Relaxed structures from a DFT study of the aqueous cleavage of the Ge-Si bond of GeH(SiH3)F-SiH3 (a cluster model of SiGe) by OH⁻; 3 further explicit waters

They can include metastable forms and fragments. Learned potentials proposed many of the starting structures.

An intermediate (1 F, 1 Ge, 14 H, 4 O and 2 Si atoms, charge -1, singlet), relaxed in B3LYP-D4 in a continuum of water:
22
pbc="F F F"
F 2.169 0.998 -0.889
Ge 0.561 1.384 -1.661
Si -0.564 2.777 -0.068
Si -2.417 -0.58 0.491
O -0.182 -0.236 -1.867
O 1.369 -2.383 -1.119
O 2.313 0.284 1.833
O 0.806 -2.049 1.569
H 0.995 1.859 -3.053
H -0.503 2.131 1.261
H -1.96 2.986 -0.512
H 0.16 4.074 -0.037
H -3.193 0.567 1.124
H -3.574 -1.566 0.368
H -1.843 -1.145 1.795
H -0.911 -0.369 -1.16
H 0.831 -1.632 -1.472
H 0.98 -3.178 -1.511
H 1.781 -0.546 1.796
H 2.315 0.594 0.909
H 0.988 -2.232 0.615
H -0.118 -1.74 1.586
